Relaxed structures from a DFT study of Cr on Ga's site in GaAlSb2 (P-4m2)

They can include metastable forms and reference structures, such as a clean host or a free molecule. Learned potentials proposed many of the starting structures, and made any amorphous part.

A periodic cell (Al24CrGa23Sb48, charge -2, atomic moments summing to 3.7 μB), relaxed in r2SCAN+rVV10:
96
Lattice="8.6766 0 -12.2576 4.3383 13.0149 -6.1288 8.6766 4.3383 12.2576" pbc="T T T"
Al 10.885 10.813 -15.33
Sb 10.837 8.663 -13.77
Sb 10.853 13.014 -13.815
Sb 15.17 13.009 -13.823
Ga 13.018 8.666 -12.257
Ga 8.705 13.017 -12.269
Ga 13.016 13.016 -12.281
Ga 8.672 4.34 -12.198
Ga 8.685 8.68 -12.248
Sb 8.687 10.848 -10.754
Sb 17.349 15.163 -10.753
Sb 8.677 2.183 -10.73
Sb 8.67 6.536 -10.723
Sb 13.014 6.501 -10.724
Sb 13.025 10.847 -10.743
Al 6.547 2.2 -9.205
Al 10.807 2.204 -9.201
Al 6.512 6.534 -9.173
Al 10.839 6.52 -9.184
Al 6.543 10.89 -9.183
Al 10.85 10.864 -9.208
Al 15.193 10.85 -9.195
Sb 10.831 8.701 -7.66
Sb 6.52 13.02 -7.656
Sb 15.216 13.022 -7.652
Sb 6.498 4.357 -7.65
Sb 10.868 4.354 -7.637
Sb 6.486 8.706 -7.646
Sb 15.188 8.681 -7.648
Sb 10.883 13.021 -7.65
Ga 8.674 13.024 -6.181
Ga 4.349 4.338 -6.127
Ga 8.679 4.354 -6.138
Ga 13.017 4.352 -6.102
Ga 4.342 8.681 -6.069
Ga 8.657 8.701 -6.129
Ga 12.998 8.692 -6.144
Ga 13.045 13.02 -6.136
Ga 17.385 13.025 -6.124
Sb 4.348 2.174 -4.627
Sb 8.681 2.173 -4.622
Sb 4.332 6.481 -4.597
Sb 8.665 6.522 -4.607
Sb 13.012 6.541 -4.608
Sb 4.337 10.835 -4.602
Sb 17.357 10.849 -4.598
Sb 8.663 10.871 -4.607
Sb 13.02 10.853 -4.604
Sb 13.018 15.184 -4.598
Sb 17.37 15.199 -4.607
Al 2.205 2.133 -3.057
Al 6.512 2.165 -3.078
Al 10.846 2.176 -3.075
Al 6.498 6.505 -3.055
Al 10.837 6.513 -3.068
Al 6.469 10.81 -3.079
Al 10.835 10.847 -3.072
Al 15.202 15.186 -3.067
Al 2.174 6.491 -3.046
Al 15.159 6.481 -3.045
Al 15.186 10.836 -3.05
Sb 2.139 4.319 -1.52
Sb 6.478 4.329 -1.523
Sb 10.806 4.342 -1.525
Sb 15.17 4.339 -1.532
Sb 6.528 8.668 -1.502
Sb 10.851 8.68 -1.516
Sb 15.201 8.668 -1.512
Sb 10.846 13.014 -1.519
Sb 15.185 13.017 -1.517
Ga 13.013 4.335 -0.057
Cr 0 0.001 0
Ga 4.306 4.326 0.001
Ga 8.645 4.331 -0.006
Ga 8.685 8.661 0.02
Ga 13.028 8.668 0.007
Ga 8.645 13.007 -0.03
Ga 13.016 13.027 0.018
Sb 4.324 2.158 1.527
Sb 8.689 6.491 1.541
Sb 13.031 6.488 1.52
Sb 8.687 10.848 1.521
Sb 13.02 10.846 1.531
Sb 13.019 15.187 1.554
Al 6.496 2.172 3.064
Al 6.51 6.503 3.074
Al 10.87 6.502 3.068
Al 10.851 10.859 3.078
Al 10.818 15.217 3.073
Sb 6.512 4.337 4.623
Sb 10.854 4.337 4.616
Sb 10.846 8.677 4.609
Sb 10.874 13.03 4.61
Ga 8.681 8.664 6.15
Ga 8.685 4.337 6.153
Sb 8.678 6.503 7.684

A periodic cell (Al24CrGa23Sb48, atomic moments summing to 2.7 μB), relaxed in r2SCAN+rVV10:
96
Lattice="8.6766 0 -12.2576 4.3383 13.0149 -6.1288 8.6766 4.3383 12.2576" pbc="T T T"
Al 10.858 10.863 -15.342
Sb 10.862 8.68 -13.801
Sb 10.855 13.03 -13.784
Sb 15.179 13.019 -13.79
Ga 13.014 8.676 -12.254
Ga 8.685 13.013 -12.264
Ga 13.02 13.016 -12.255
Cr 8.729 0.079 -12.221
Ga 8.671 4.365 -12.24
Sb 8.71 10.833 -10.765
Sb 8.625 2.232 -10.686
Sb 8.682 6.537 -10.737
Sb 13.013 6.509 -10.734
Sb 13.021 10.85 -10.73
Sb 17.366 15.18 -10.734
Al 6.484 2.215 -9.155
Al 10.815 2.189 -9.188
Al 6.51 6.503 -9.194
Al 10.845 6.507 -9.19
Al 6.545 10.801 -9.245
Al 10.854 10.838 -9.191
Al 15.19 10.84 -9.193
Al 15.196 15.181 -9.194
Sb 6.508 8.665 -7.653
Sb 15.184 8.673 -7.65
Sb 6.504 12.93 -7.703
Sb 10.844 13.015 -7.655
Sb 15.187 13.013 -7.65
Sb 6.491 4.359 -7.612
Sb 10.857 4.351 -7.634
Sb 10.844 8.674 -7.642
Ga 4.325 4.342 -6.107
Ga 8.683 4.348 -6.121
Ga 13.022 4.34 -6.115
Ga 4.342 8.655 -6.122
Ga 8.671 8.676 -6.128
Ga 13.019 8.674 -6.124
Ga 8.657 13.007 -6.148
Ga 13.014 13.013 -6.133
Ga 17.358 13.013 -6.131
Sb 4.341 10.839 -4.659
Sb 4.335 2.162 -4.598
Sb 8.682 2.178 -4.603
Sb 4.33 6.496 -4.589
Sb 8.68 6.518 -4.594
Sb 13.029 6.512 -4.587
Sb 8.669 10.85 -4.607
Sb 13.01 10.85 -4.607
Sb 17.35 10.845 -4.608
Sb 13.007 15.186 -4.605
Sb 17.354 15.189 -4.61
Al 2.161 2.143 -3.054
Al 6.511 2.169 -3.067
Al 6.506 6.507 -3.061
Al 10.853 6.507 -3.059
Al 6.49 10.848 -3.08
Al 10.838 10.843 -3.071
Al 15.18 10.834 -3.069
Al 19.514 10.834 -3.06
Al 15.182 15.178 -3.071
Al 15.203 6.494 -3.047
Sb 2.162 4.321 -1.512
Sb 6.511 4.338 -1.521
Sb 10.858 4.339 -1.521
Sb 15.226 4.315 -1.507
Sb 6.503 8.684 -1.524
Sb 10.845 8.68 -1.523
Sb 15.192 8.672 -1.516
Sb 10.837 13.014 -1.533
Sb 15.183 13.006 -1.532
Ga 4.339 4.335 -0.002
Ga 8.686 4.337 -0.002
Ga 13.041 4.346 -0.003
Ga 8.678 8.677 -0.005
Ga 13.017 8.678 -0.003
Ga 8.672 13.01 -0.008
Ga 13.01 13.01 -0.016
Ga 17.367 13.02 -0.03
Sb 4.307 2.164 1.516
Sb 8.675 6.511 1.523
Sb 13.018 6.517 1.525
Sb 8.681 10.848 1.521
Sb 13.018 10.852 1.519
Sb 13.023 15.176 1.511
Al 6.487 2.165 3.049
Al 6.505 6.502 3.062
Al 10.848 6.503 3.059
Al 10.85 10.842 3.061
Al 10.861 15.178 3.065
Sb 6.503 4.334 4.603
Sb 10.85 4.335 4.602
Sb 10.851 8.674 4.603
Sb 10.853 13.007 4.608
Ga 8.679 4.331 6.121
Ga 8.681 8.674 6.122
Sb 8.679 6.506 7.646

A periodic cell (Al12CrGa11Sb24, charge +1, net moment 2 μB), relaxed in HSE06:
48
Lattice="-4.3383 -8.6766 -6.1288 4.3383 -8.6766 6.1288 -8.6766 4.3383 6.1288" pbc="T T T"
Cr -4.328 -8.674 -6.042
Al -6.526 -6.505 -3.059
Sb -2.179 -13.016 -1.524
Sb -6.496 -8.681 -1.538
Sb -2.178 -8.681 -1.542
Sb -6.521 -4.335 -1.525
Sb -2.184 -4.332 -1.535
Ga -4.348 -13.004 0.003
Ga -4.336 -8.675 -0.002
Ga -8.686 -4.345 0.017
Ga -4.348 -4.342 0
Sb -0.014 -15.096 1.53
Sb -4.338 -10.844 1.529
Sb 0.003 -10.822 1.542
Sb -8.671 -6.521 1.524
Sb -4.332 -6.509 1.518
Sb 0.01 -6.532 1.537
Sb -0.007 -2.263 1.519
Sb -8.677 -2.163 1.522
Sb -4.337 -2.174 1.521
Al -10.844 -6.512 3.049
Al -6.506 -2.181 3.05
Al -6.515 -10.836 3.055
Al -2.172 -10.848 3.066
Al -6.497 -6.503 3.053
Al -2.168 -6.505 3.059
Al -10.843 -2.169 3.051
Al -2.178 -2.177 3.064
Sb -6.531 -13.013 4.607
Sb -6.491 -8.672 4.587
Sb -2.159 -8.675 4.592
Sb 2.197 -8.672 4.625
Sb -6.504 -4.341 4.589
Sb -2.171 -4.346 4.598
Sb -6.497 -0.013 4.582
Ga -4.327 -8.679 6.122
Ga -0.004 -8.675 6.146
Ga -8.668 -8.617 6.082
Ga -8.675 -4.339 6.1
Ga -4.341 -4.337 6.121
Ga -8.674 -0.063 6.075
Ga -4.332 -0.001 6.114
Sb -4.336 -6.508 7.641
Sb -4.332 -2.17 7.64
Sb -0.012 -6.494 7.659
Al -6.488 -6.51 9.185
Al -2.187 -6.518 9.189
Al -6.485 -2.157 9.186

A periodic cell (Al12CrGa11Sb24, net moment 3 μB), relaxed in HSE06:
48
Lattice="-4.3383 -8.6766 -6.1288 4.3383 -8.6766 6.1288 -8.6766 4.3383 6.1288" pbc="T T T"
Al -6.507 -6.516 -3.092
Sb -2.173 -8.679 -1.553
Sb -6.439 -4.344 -1.556
Sb -2.144 -4.332 -1.557
Sb -2.195 -13.016 -1.549
Sb -6.507 -8.679 -1.54
Ga -0.029 -13.004 -0.029
Ga -8.659 -8.691 0.022
Ga -4.334 -8.675 -0.017
Ga -8.555 -4.344 0.006
Ga -4.295 -4.338 -0.015
Sb -0.006 -15.185 1.496
Sb -4.341 -10.841 1.515
Sb -0.006 -10.839 1.522
Sb -8.65 -6.514 1.532
Sb -4.337 -6.507 1.509
Sb 0 -6.515 1.525
Sb -8.66 -2.17 1.529
Sb -4.345 -2.175 1.519
Sb -0.001 -2.176 1.49
Al -10.853 -6.507 3.03
Al -10.852 -2.172 3.032
Al -2.163 -2.166 3.042
Al -6.484 -10.869 3.092
Al -2.178 -10.843 3.058
Al 2.153 -10.814 3.079
Al -6.491 -6.51 3.074
Al -2.179 -6.504 3.057
Al 2.155 -6.534 3.083
Al -6.499 -2.175 3.073
Sb -6.521 -8.681 4.604
Sb -2.245 -8.672 4.591
Sb -6.499 -4.341 4.608
Sb -2.186 -4.334 4.587
Sb -6.477 -0.003 4.599
Sb -6.384 -13.009 4.668
Sb 2.049 -8.677 4.668
Ga -0.117 -8.679 6.135
Ga -8.684 -4.338 6.108
Ga -4.335 -4.34 6.148
Ga -0.019 -4.333 6.12
Ga -8.658 -0.015 6.097
Ga -4.377 -8.665 6.158
Sb -0.021 -6.502 7.648
Sb -4.335 -6.497 7.694
Sb -4.332 -2.183 7.689
Al -2.153 -6.479 9.23
Cr -4.334 -4.338 12.156

A periodic cell (Al12CrGa11Sb24, charge -1, net moment 4 μB), relaxed in HSE06:
48
Lattice="-4.3383 -8.6766 -6.1288 4.3383 -8.6766 6.1288 -8.6766 4.3383 6.1288" pbc="T T T"
Al -2.161 -10.871 -3.037
Al -6.507 -6.483 -3.044
Al -2.162 -6.468 -3.036
Sb -2.158 -13.052 -1.532
Sb -6.512 -8.671 -1.526
Sb -2.156 -8.67 -1.544
Sb -6.491 -4.317 -1.512
Sb -2.14 -4.296 -1.516
Ga -0.014 -13.1 0.024
Ga -4.326 -8.665 -0.018
Ga -0.006 -8.676 -0.004
Ga -8.673 -4.329 -0.024
Ga -4.316 -4.321 0.003
Ga 0.012 -4.26 0.028
Sb -0.005 -10.874 1.487
Sb -4.323 -10.839 1.492
Sb -8.681 -6.502 1.524
Sb -4.345 -6.502 1.52
Sb -0.014 -6.484 1.491
Sb -8.684 -2.165 1.525
Sb -4.33 -2.156 1.529
Sb 0.006 -15.226 1.608
Sb 0.014 -2.128 1.602
Al -6.478 -10.875 3.04
Al -2.162 -10.848 3.05
Al 2.142 -10.829 3.042
Al 2.135 -6.53 3.041
Al -6.518 -6.519 3.067
Al -2.172 -6.51 3.056
Al -6.509 -2.156 3.06
Al -2.161 -2.182 3.086
Sb -6.457 -13.021 4.559
Sb -6.534 -8.704 4.586
Sb -2.2 -8.681 4.587
Sb 2.125 -8.678 4.552
Sb -2.191 -4.355 4.61
Sb -6.51 -4.336 4.591
Sb -6.509 0.017 4.594
Ga -4.366 -8.678 6.119
Ga -0.006 -8.69 6.073
Ga -4.352 -4.355 6.145
Ga 0.003 -4.351 6.117
Ga -4.342 -0.003 6.137
Sb 0.023 -6.532 7.623
Sb -4.337 -6.525 7.667
Sb -4.343 -2.176 7.658
Al -2.127 -6.491 9.168
Cr -4.339 -4.335 12.227

A periodic cell (Al12CrGa11Sb24, charge -2, net moment 5 μB), relaxed in HSE06:
48
Lattice="-4.3383 -8.6766 -6.1288 4.3383 -8.6766 6.1288 -8.6766 4.3383 6.1288" pbc="T T T"
Al -2.201 -10.894 -3.063
Al -6.467 -6.467 -3.076
Al -2.196 -6.445 -3.049
Sb -6.502 -8.668 -1.557
Sb -2.161 -8.671 -1.581
Sb -2.155 -13.053 -1.529
Sb -6.49 -4.319 -1.511
Sb -2.123 -4.296 -1.509
Ga -8.667 -8.68 -0.004
Ga -4.319 -8.666 -0.037
Ga -0.02 -8.674 -0.017
Cr -12.998 -4.339 -0.003
Ga -8.682 -4.321 -0.033
Ga -4.307 -4.313 -0.006
Ga -0.028 -13.049 0.055
Ga 0.012 -4.313 0.061
Sb -4.328 -10.833 1.487
Sb -0.015 -10.839 1.489
Sb -8.688 -6.5 1.521
Sb -4.347 -6.501 1.51
Sb -0.013 -6.52 1.505
Sb -8.695 -2.164 1.534
Sb -4.322 -2.154 1.53
Sb 0.02 -15.175 1.555
Sb 0.007 -2.182 1.553
Al -6.474 -10.876 3.059
Al -2.17 -10.843 3.054
Al 2.125 -10.816 3.062
Al 2.133 -6.557 3.068
Al -6.519 -6.52 3.065
Al -2.179 -6.519 3.061
Al -6.505 -2.15 3.056
Al -2.131 -2.2 3.067
Sb -6.474 -13.012 4.57
Sb -6.548 -8.693 4.598
Sb -2.208 -8.683 4.601
Sb 2.169 -8.693 4.574
Sb -2.2 -4.36 4.615
Sb -6.508 -4.334 4.59
Sb -6.513 0.013 4.601
Ga -4.377 -8.673 6.132
Ga 0.018 -8.689 6.057
Ga 0.003 -4.358 6.118
Ga -4.354 -4.359 6.163
Sb 0.027 -6.541 7.626
Sb -4.342 -6.526 7.69
Sb -4.343 -2.17 7.668
Al -2.117 -6.477 9.19

A periodic cell (Al12CrGa11Sb24, charge +3), relaxed in HSE06:
48
Lattice="-4.3383 -8.6766 -6.1288 4.3383 -8.6766 6.1288 -8.6766 4.3383 6.1288" pbc="T T T"
Al -6.514 -6.534 -3.09
Sb -2.182 -12.98 -1.514
Sb -6.501 -8.687 -1.518
Sb -2.163 -8.676 -1.514
Sb -6.509 -4.367 -1.538
Sb -2.178 -4.354 -1.539
Cr -0.005 -17.339 -0.001
Ga -4.329 -8.695 -0.023
Ga -8.667 -4.353 -0.016
Ga -4.34 -4.351 -0.037
Sb 0.003 -2.128 1.448
Sb -0.013 -15.213 1.465
Sb -8.675 -6.521 1.53
Sb -4.326 -6.509 1.548
Sb -8.679 -2.184 1.515
Sb -4.342 -2.187 1.528
Sb -4.339 -10.847 1.569
Sb 0.017 -10.834 1.564
Sb 0.014 -6.504 1.555
Al -10.849 -6.494 3.028
Al -6.499 -6.514 3.041
Al -10.845 -2.187 3.024
Al -6.511 -2.182 3.035
Al -2.168 -2.16 3.022
Al -6.521 -10.854 3.073
Al -2.156 -10.849 3.061
Al -2.155 -6.509 3.056
Sb -6.496 -8.673 4.605
Sb -2.169 -8.682 4.611
Sb -6.519 -4.34 4.61
Sb -2.167 -4.313 4.605
Sb -6.508 -0.02 4.595
Sb -6.562 -13.024 4.662
Sb 2.21 -8.657 4.686
Ga -4.331 -8.665 6.112
Ga -8.667 -8.638 6.098
Ga -8.669 -4.336 6.134
Ga -4.342 -4.334 6.088
Ga -0.007 -4.327 6.113
Ga -8.674 -0.028 6.09
Ga -4.341 -0.02 6.09
Ga -0.026 -8.66 6.152
Sb -4.339 -6.497 7.66
Sb -0.019 -6.488 7.684
Sb -4.336 -2.168 7.671
Al -6.482 -6.494 9.202
Al -2.193 -6.512 9.198
Al -6.487 -2.153 9.202

A periodic cell (Al12CrGa11Sb24, charge -3), relaxed in HSE06 with forces of up to 0.11 eV/Å left:
48
Lattice="-4.3383 -8.6766 -6.1288 4.3383 -8.6766 6.1288 -8.6766 4.3383 6.1288" pbc="T T T"
Al -2.248 -10.866 -3.057
Al -6.482 -6.457 -3.054
Al -2.241 -6.461 -3.047
Sb -2.148 -13.033 -1.528
Sb -6.507 -8.655 -1.543
Sb -2.149 -8.664 -1.536
Sb -6.48 -4.288 -1.492
Sb -2.112 -4.311 -1.503
Ga -8.676 -8.671 -0.001
Ga -4.324 -8.662 -0.013
Ga -0.016 -8.681 0.043
Ga -8.665 -4.326 0.001
Ga -4.289 -4.303 0.028
Ga -0.017 -13.124 0.114
Ga 0.026 -4.239 0.125
Sb -0.029 -15.381 1.523
Sb 0.028 -10.859 1.534
Sb -4.317 -10.845 1.493
Sb -8.704 -6.504 1.549
Sb -4.345 -6.502 1.537
Sb 0.013 -6.51 1.539
Sb -4.327 -2.139 1.546
Sb -0.022 -1.957 1.488
Sb -8.71 -2.166 1.557
Al -6.481 -10.836 3.034
Al -2.156 -10.823 3.066
Al 2.168 -10.785 3.125
Al 2.158 -6.585 3.128
Al -6.525 -6.525 3.087
Al -2.169 -6.539 3.077
Al -6.516 -2.15 3.071
Al -2.126 -2.18 3.069
Sb -6.424 -13.012 4.513
Sb -6.551 -8.695 4.611
Sb -2.168 -8.687 4.621
Sb -2.183 -4.366 4.607
Sb -6.521 -4.332 4.609
Sb -6.525 0.016 4.607
Sb 2.426 -8.692 4.721
Ga 0.125 -8.701 6.031
Cr -8.445 -12.992 6.061
Ga -4.358 -8.691 6.119
Ga 0.017 -4.381 6.132
Ga -4.344 -4.361 6.15
Sb 0.031 -6.557 7.634
Sb -4.356 -6.535 7.673
Sb -4.359 -2.165 7.661
Al -2.137 -6.51 9.162

A periodic cell (Al12CrGa11Sb24, charge +3, net moment 2 μB), relaxed in HSE06:
48
Lattice="-4.3383 -8.6766 -6.1288 4.3383 -8.6766 6.1288 -8.6766 4.3383 6.1288" pbc="T T T"
Cr -4.332 -8.647 -6.095
Al -6.53 -6.513 -3.066
Sb -2.182 -12.992 -1.519
Sb -6.499 -8.681 -1.518
Sb -2.163 -8.681 -1.517
Sb -6.513 -4.347 -1.524
Sb -2.177 -4.348 -1.527
Ga -4.326 -8.688 -0.027
Ga -8.672 -4.346 -0.005
Ga -4.339 -4.347 -0.027
Sb -8.672 -6.522 1.527
Sb -4.331 -6.507 1.541
Sb -8.68 -2.173 1.521
Sb -4.349 -2.185 1.532
Sb -0.013 -2.214 1.515
Sb -0.007 -15.11 1.552
Sb -4.328 -10.843 1.552
Sb 0.006 -10.827 1.556
Sb 0.009 -6.519 1.554
Al -6.509 -10.836 3.046
Al -10.839 -6.501 3.035
Al -6.5 -6.509 3.04
Al -10.827 -2.179 3.049
Al -6.515 -2.184 3.035
Al -2.19 -2.169 3.046
Al -2.159 -10.845 3.062
Al -2.162 -6.51 3.053
Sb -6.502 -13.016 4.59
Sb -6.497 -8.667 4.6
Sb -2.168 -8.676 4.61
Sb 2.164 -8.685 4.626
Sb -6.517 -4.338 4.607
Sb -2.172 -4.325 4.612
Sb -6.505 -0.02 4.589
Ga -4.332 -8.67 6.109
Ga -0.021 -8.672 6.147
Ga -8.667 -8.623 6.087
Ga -8.67 -4.338 6.122
Ga -4.347 -4.344 6.093
Ga -0.005 -4.334 6.112
Ga -8.667 -0.044 6.085
Ga -4.339 -0.017 6.091
Sb -4.337 -6.505 7.655
Sb -0.01 -6.494 7.672
Sb -4.339 -2.166 7.66
Al -6.488 -6.52 9.18
Al -2.183 -6.524 9.181
Al -6.49 -2.161 9.192

A periodic cell (Al12CrGa11Sb24, charge -3, net moment 4 μB), relaxed in HSE06:
48
Lattice="-4.3383 -8.6766 -6.1288 4.3383 -8.6766 6.1288 -8.6766 4.3383 6.1288" pbc="T T T"
Al -2.207 -10.892 -3.056
Al -6.477 -6.478 -3.063
Al -2.2 -6.444 -3.046
Sb -2.174 -8.669 -1.576
Sb -2.14 -13.058 -1.541
Sb -6.512 -8.669 -1.54
Sb -6.461 -4.315 -1.521
Sb -2.105 -4.293 -1.521
Ga -4.313 -13.038 0.001
Ga -8.657 -8.677 0.031
Ga -4.33 -8.66 -0.024
Ga -0.032 -8.676 -0.023
Ga -8.662 -4.321 -0.041
Ga -4.275 -4.313 0.019
Ga -0.004 -13.072 0.071
Ga 0.038 -4.289 0.08
Sb -4.333 -10.818 1.479
Sb -0.032 -10.837 1.483
Sb -8.696 -6.489 1.528
Sb -4.362 -6.519 1.517
Sb -0.034 -6.527 1.494
Sb -8.696 -2.174 1.54
Sb -4.335 -2.137 1.536
Sb 0.006 -15.223 1.558
Sb -0.002 -2.129 1.551
Al -6.471 -10.858 3.048
Al 2.114 -10.824 3.047
Al -2.18 -10.834 3.053
Al 2.112 -6.555 3.058
Al -6.529 -6.535 3.07
Al -2.189 -6.529 3.06
Al -2.14 -2.185 3.071
Al -6.511 -2.137 3.068
Sb -6.453 -13.01 4.542
Sb -6.527 -8.697 4.603
Sb -2.21 -8.684 4.602
Sb 2.139 -8.696 4.559
Sb -2.181 -4.36 4.596
Sb -6.515 -4.336 4.584
Sb -6.491 0.019 4.611
Ga 0.005 -8.695 6.071
Ga -4.341 -4.356 6.15
Ga -4.362 -8.679 6.152
Sb 0.025 -6.556 7.626
Sb -4.346 -6.519 7.683
Sb -4.353 -2.179 7.672
Al -2.118 -6.492 9.183
Cr -4.318 -4.334 12.191

A periodic cell (Al12CrGa11Sb24, charge +1, net moment 2 μB), relaxed in DD-RSH-CAM:
48
Lattice="-4.3383 -8.6766 -6.1288 4.3383 -8.6766 6.1288 -8.6766 4.3383 6.1288" pbc="T T T"
Cr -4.316 -8.676 -6.02
Al -6.534 -6.502 -3.055
Sb -2.176 -8.681 -1.551
Sb -2.18 -13.023 -1.531
Sb -6.497 -8.682 -1.543
Sb -6.515 -4.331 -1.524
Sb -2.183 -4.327 -1.545
Ga -4.348 -13.004 0.003
Ga -4.334 -8.673 -0.006
Ga -8.694 -4.346 0.001
Ga -4.341 -4.342 -0.001
Sb -4.333 -10.842 1.534
Sb -0.001 -10.82 1.549
Sb -8.67 -6.517 1.53
Sb -4.332 -6.509 1.525
Sb 0.008 -6.535 1.541
Sb -0.011 -2.301 1.548
Sb -8.675 -2.168 1.526
Sb -4.338 -2.167 1.519
Sb -0.018 -15.06 1.559
Al -6.504 -2.182 3.047
Al -6.51 -10.833 3.052
Al -2.172 -10.845 3.07
Al -10.844 -6.516 3.051
Al -6.498 -6.503 3.053
Al -2.168 -6.507 3.058
Al -10.842 -2.166 3.052
Al -2.186 -2.181 3.066
Sb -6.522 -13.012 4.579
Sb -6.493 -8.671 4.583
Sb -2.165 -8.673 4.593
Sb 2.215 -8.668 4.618
Sb -6.503 -4.341 4.584
Sb -2.172 -4.35 4.596
Sb -6.495 -0.014 4.574
Ga -4.332 -8.679 6.123
Ga 0.008 -8.677 6.118
Ga -8.671 -8.607 6.081
Ga -8.676 -4.339 6.099
Ga -4.342 -4.337 6.125
Ga -8.674 -0.071 6.071
Ga -4.333 0 6.116
Sb -4.341 -6.508 7.653
Sb -0.011 -6.502 7.657
Sb -4.334 -2.169 7.651
Al -6.498 -6.497 9.187
Al -2.184 -6.518 9.184
Al -6.494 -2.166 9.185

A periodic cell (Al12CrGa11Sb24, net moment 3 μB), relaxed in DD-RSH-CAM:
48
Lattice="-4.3383 -8.6766 -6.1288 4.3383 -8.6766 6.1288 -8.6766 4.3383 6.1288" pbc="T T T"
Al -6.506 -6.509 -3.088
Sb -2.196 -13.023 -1.557
Sb -2.17 -8.677 -1.563
Sb -6.436 -4.338 -1.557
Sb -2.14 -4.325 -1.561
Sb -6.509 -8.679 -1.546
Ga -0.03 -12.992 -0.035
Ga -8.658 -8.691 0.024
Ga -4.332 -8.672 -0.024
Ga -8.551 -4.343 0.006
Ga -4.291 -4.336 -0.014
Sb -0.007 -15.148 1.518
Sb -4.34 -10.837 1.512
Sb -0.01 -10.835 1.527
Sb -8.654 -6.512 1.542
Sb -4.339 -6.507 1.514
Sb -0.004 -6.522 1.531
Sb -8.661 -2.17 1.541
Sb -4.344 -2.174 1.53
Sb -0.005 -2.208 1.51
Al -10.857 -6.514 3.033
Al -10.854 -2.164 3.035
Al -2.16 -2.174 3.047
Al -6.476 -10.873 3.084
Al -2.181 -10.842 3.053
Al 2.147 -10.81 3.072
Al -6.492 -6.51 3.073
Al -2.18 -6.504 3.056
Al 2.149 -6.541 3.079
Al -6.499 -2.173 3.074
Sb -6.522 -8.683 4.596
Sb -2.251 -8.673 4.584
Sb -6.497 -4.341 4.603
Sb -2.188 -4.34 4.589
Sb -6.475 0.001 4.593
Sb -6.369 -13.007 4.65
Sb 2.036 -8.681 4.65
Ga -0.12 -8.681 6.129
Ga -8.684 -4.339 6.102
Ga -0.016 -4.336 6.12
Ga -8.656 -0.026 6.095
Ga -4.38 -8.666 6.158
Ga -4.335 -4.341 6.153
Sb -4.334 -6.5 7.704
Sb -0.016 -6.508 7.652
Sb -4.333 -2.183 7.701
Al -2.144 -6.474 9.224
Cr -4.333 -4.336 12.163

A periodic cell (Al12CrGa11Sb24, charge -1, net moment 4 μB), relaxed in DD-RSH-CAM:
48
Lattice="-4.3383 -8.6766 -6.1288 4.3383 -8.6766 6.1288 -8.6766 4.3383 6.1288" pbc="T T T"
Al -2.161 -10.875 -3.031
Al -6.507 -6.479 -3.038
Al -2.163 -6.463 -3.031
Sb -2.155 -8.669 -1.551
Sb -2.153 -13.051 -1.533
Sb -6.513 -8.672 -1.533
Sb -6.493 -4.314 -1.515
Sb -2.137 -4.295 -1.517
Ga -0.012 -13.094 0.032
Ga -4.325 -8.664 -0.021
Ga -0.006 -8.676 -0.005
Ga -8.67 -4.328 -0.017
Ga -4.315 -4.322 0.005
Ga 0.014 -4.265 0.035
Sb -0.009 -10.869 1.488
Sb -4.32 -10.838 1.495
Sb -8.682 -6.503 1.532
Sb -4.345 -6.503 1.526
Sb -0.017 -6.489 1.494
Sb -8.686 -2.164 1.535
Sb -4.329 -2.157 1.537
Sb 0.006 -15.209 1.623
Sb 0.015 -2.144 1.617
Al -6.475 -10.866 3.034
Al -2.161 -10.847 3.049
Al 2.137 -10.837 3.036
Al 2.132 -6.522 3.035
Al -6.517 -6.518 3.067
Al -2.172 -6.509 3.055
Al -6.509 -2.157 3.061
Al -2.162 -2.186 3.09
Sb -6.436 -13.023 4.531
Sb 2.106 -8.678 4.525
Sb -6.535 -8.701 4.582
Sb -2.201 -8.681 4.579
Sb -2.193 -4.357 4.607
Sb -6.51 -4.336 4.584
Sb -6.51 0.014 4.589
Ga -4.366 -8.68 6.119
Ga -0.011 -8.691 6.076
Ga -4.354 -4.355 6.146
Ga 0.004 -4.35 6.116
Ga -4.343 -0.002 6.136
Sb 0.028 -6.531 7.627
Sb -4.339 -6.526 7.671
Sb -4.343 -2.175 7.664
Al -2.126 -6.501 9.161
Cr -4.339 -4.335 12.228

A periodic cell (Al12CrGa11Sb24, charge -2, net moment 5 μB), relaxed in DD-RSH-CAM:
48
Lattice="-4.3383 -8.6766 -6.1288 4.3383 -8.6766 6.1288 -8.6766 4.3383 6.1288" pbc="T T T"
Al -2.2 -10.896 -3.059
Al -6.469 -6.464 -3.072
Al -2.196 -6.441 -3.044
Sb -6.503 -8.669 -1.564
Sb -2.159 -8.671 -1.589
Sb -2.154 -13.056 -1.533
Sb -6.49 -4.317 -1.513
Sb -2.12 -4.292 -1.512
Ga -8.666 -8.679 -0.004
Ga -4.318 -8.665 -0.041
Ga -0.02 -8.674 -0.019
Cr -12.995 -4.339 -0.004
Ga -8.683 -4.32 -0.032
Ga -4.305 -4.313 -0.004
Ga -0.028 -13.051 0.056
Ga 0.014 -4.311 0.062
Sb -4.326 -10.831 1.49
Sb -0.017 -10.84 1.492
Sb -8.689 -6.499 1.527
Sb -4.347 -6.502 1.517
Sb -0.016 -6.519 1.508
Sb -8.696 -2.165 1.542
Sb -4.322 -2.153 1.536
Sb 0.02 -15.171 1.57
Sb 0.006 -2.186 1.567
Al -6.471 -10.874 3.055
Al -2.171 -10.844 3.054
Al 2.122 -10.818 3.058
Al 2.129 -6.556 3.064
Al -6.52 -6.52 3.064
Al -2.179 -6.519 3.061
Al -2.134 -2.203 3.07
Al -6.505 -2.15 3.056
Sb -6.467 -13.012 4.555
Sb -6.55 -8.693 4.592
Sb -2.21 -8.684 4.595
Sb 2.165 -8.693 4.561
Sb -2.202 -4.362 4.612
Sb -6.506 -4.334 4.584
Sb -6.512 0.014 4.595
Ga -4.379 -8.674 6.132
Ga 0.018 -8.691 6.054
Ga 0.003 -4.358 6.119
Ga -4.355 -4.359 6.166
Sb 0.03 -6.543 7.63
Sb -4.343 -6.528 7.697
Sb -4.343 -2.168 7.675
Al -2.115 -6.479 9.186
